low-density a-InGaZnO4 model with ρ = 5.53 g·cm⁻³, Ga atom (with a share of the trapped electrons; neighbours O at 1.87, 1.90 and 1.92 Å; nearest metal In at 2.64 Å; 1.58 Å from the defect) at an O vacancy (charge 0; the missing O was bonded to 1 In and 2 Ga; nearest metals Ga at 1.6 Å, In at 1.7 Å, Ga at 2.5 Å, Zn at 3.0 Å and Ga at 3.5 Å) by HSE06 ΔSCF on r²SCAN geometries (remark: not checked against measurements; a learned potential made the glass) => Ga 2p core-level binding energy shift relative to the Ga average in the defect-free film -0.51 eV